{"formula": "MgAlSiP3", "sg": "Cc", "xc": "r²SCAN", "cell volume per atom [Å3/atom]": 20.8}
{"formula": "Sc2BiO2", "sg": "I4/mmm, tetragonal", "xc": "PBEsol", "square-wire resistivity ρ (w = 8 nm, T = 300 K) [uOhm cm]": 27.6}
{"formula": "ZnNi3", "sg": "Pm-3m, cubic", "xc": "r²SCAN", "ρ_calc [g/cm3]": 9.10, "formation energy ΔEcp relative to the most competing phases [meV atom⁻¹]": 22, "cohesive energy Ec [eV atom⁻¹]": 3.96, "total DOS at the Fermi energy [per eV per atom]": 0.62}
{"formula": "SrCa4SnSi2O8I4", "sg": "P1", "xc": "r²SCAN", "cell volume per atom [Å3/atom]": 21.9}
{"formula": "Cu2SrSiTe4", "sg": "I-42m, tetragonal", "xc": "r2SCAN+rVV10", "bulk modulus B [GPa]": 40}
{"formula": "K3Sr5ThF17", "sg": "Pm", "xc": "r²SCAN", "cell volume per atom [Å3/atom]": 16.0}
{"formula": "antimony trisulfide", "sg": "R-3m, rhombohedral", "xc": "DD-r2SCANH with spin-orbit coupling", "calculated electronic band gap [eV]": 0.73, "measured": "Sb2S3 (stibnite, Pnma): band gap = 1.72 eV"}
{"formula": "PtBa4Sb2", "sg": "I-42d, tetragonal", "xc": "r2SCAN+rVV10", "magnetization M [μ_B/atom]": 0.00}